Computed values

WC-type ZrSe (P-6m2)
functional: r²SCAN
elastic constant (C11): 187 GPa
elastic constant (C12): 80.0 GPa
elastic constant (C13): 91.1 GPa
elastic constant (C33): 249 GPa
elastic constant (C44): 121 GPa

La2Zn4Al3Sn (P-4m2)
functional: r²SCAN
plasma frequency: 3.73 eV
rms Fermi velocity: 6.53 ×10⁵ m/s
resistivity times mean free path: 25.6 ×10⁻¹⁶ Ω m²
lowest plasma frequency: 2.44 eV
highest plasma frequency: 4.23 eV
resistivity times mean free path along best axis: 21.0 ×10⁻¹⁶ Ω m²

AuZn₃ (Pmmn, No. 59)
functional: r²SCAN
mean Bader charge (Au): -0.93 e
mean Bader charge (Zn): 0.31 e

ScHfCuGa (F4̄3m, No. 216)
functional: r²SCAN
reflectance (450 nm): 47 %
reflectance (550 nm): 48 %
reflectance (633 nm): 53 %
reflectance (650 nm): 54 %

KZr(HPO₄)(PO₄) (P2/c, No. 13)
functional: r²SCAN
shear modulus: 25.6 GPa
Young's modulus: 65.4 GPa
Poisson ratio: 0.28
density: 2.83 g/cm³
hydrostatic bulk modulus: 47.6 GPa
universal anisotropy index: 1.8

Fr₂MnTe₂S₆ (P3̄c1, No. 165)
functional: r2SCAN+rVV10
computed least direct gap: 1.31 eV
computed band gap with spin-orbit coupling: 1.28 eV

C₁₁H₁₂N₂O (P2₁, No. 4)
functional: r2SCAN+rVV10
elastic constant (C11): 19.7 GPa
elastic constant (C12): 10.1 GPa
elastic constant (C13): 8.1 GPa
elastic constant (C22): 16.5 GPa
elastic constant (C23): 7.7 GPa
elastic constant (C33): 31.5 GPa

Ba2Pd6InAs (R-3m)
functional: r²SCAN
permittivity at 633 nm (ε1): 2.7
permittivity at 633 nm (ε2): 16

La₄RhIr₂ (C2/m, No. 12)
functional: r²SCAN
shear modulus: 19.0 GPa
Young's modulus: 51.5 GPa
Poisson ratio: 0.36
density: 8.64 g/cm³
hydrostatic bulk modulus: 58.6 GPa
universal anisotropy index: 0.45

CALYO (I4mm, No. 107)
functional: HSE06
computed least direct gap: 5.75 eV
computed band gap with spin-orbit coupling: 5.14 eV

Rb₂HgF₅ (C2/c, No. 15)
functional: r²SCAN
gap slope with pressure: -20.8 meV/GPa
computed gap slope with log volume: 0.62 eV
computed least direct gap slope with log volume: 0.61 eV
log moment slope with log volume: 0.06
hydrostatic bulk modulus: 29.6 GPa

GdMgB₅O₁₀ (P2₁/c, No. 14)
functional: r²SCAN
electrons per atom (filled shells, Gd 5d): 1.1
band centre from the valence band top (filled shells, Gd 5d): -2.83 eV
electrons per atom (filled shells, Gd 4f): 7.1
band centre from the valence band top (filled shells, Gd 4f): -2.38 eV
electrons per atom (filled shells, B 2p): 1.1
band centre from the valence band top (filled shells, B 2p): -5.12 eV